Simulation summary

formula  space group  method  result
AlInNi4La2  P-3m1  r2SCAN  mean Bader charge (La) 1.39 e; mean Bader charge (Ni) -0.95 e; mean Bader charge (In) -0.08 e; mean Bader charge (Al) 1.08 e
Al3CuPd2Y3  P-62m  r2SCAN  elastic constant (C11) 144 GPa; elastic constant (C12) 66.4 GPa; elastic constant (C13) 77.3 GPa; elastic constant (C33) 150 GPa; elastic constant (C44) 57.0 GPa
double perovskite ReInSr2O6  -  r2SCAN  mean electron effective mass 2.60 electron masses
InRuCe  C2/m  r2SCAN  nearest neighbours (Ce–Ru) 2.22 Å; nearest neighbours (Ru–In) 2.78 Å
C16H15N3O2  Cc  HSE06  computed band gap 3.54 eV
AlNi3Sc3  Cmcm  r2SCAN  electrons per atom (filled shells, Sc 3d) 1.9; band centre from the Fermi level (filled shells, Sc 3d) -2.04 eV; electrons per atom (filled shells, Ni 3d) 8.9; band centre from the Fermi level (filled shells, Ni 3d) -2.33 eV; electrons per atom (filled shells, Al 3p) 2.7; band centre from the Fermi level (filled shells, Al 3p) -2.99 eV
PuScLi2O6  R3  r2SCAN  energy above hull 42 meV/atom; cohesive energy 5.46 eV/atom; density 5.90 g/cm³; formation energy with spin-orbit coupling -2.776 eV/atom
Li2Na3IO6  C2/m  r2SCAN  nearest neighbours (I–O) 1.89 Å; nearest neighbours (Li–O) 2.00 Å; nearest neighbours (Na–O) 2.35 Å